Simulation summary

Crystal & Theory & Density ρ [g cm⁻³] & Energy relative to competing phases [meV per atom] & Cohesion energy [eV atom⁻¹] \\
\hline
cubic perovskite rubidium lead trichloride & r²SCAN+rVV10 & 3.75 & 91 & 3.30 \\